Task: estimate the r²SCAN result for a Zn atom (bonded to 4 O; 3.43 Å from the defect) at interstitial H (charge -1; as H on metal; nearest metals Ga at 1.5 Å, Zn at 2.7 Å, Ga at 2.8 Å, Ga at 3.0 Å and In at 3.0 Å) in underdense amorphous InGaZnO₄ of density 5.24 g/cm³ (remark: such values missed their lab check; a learned potential made the glass; usually not the lowest form at this charge).
Answer: ⁶⁷Zn NMR quadrupolar coupling parameter C_Q -24.6 MHz and quadrupolar asymmetry parameter ηQ 0.89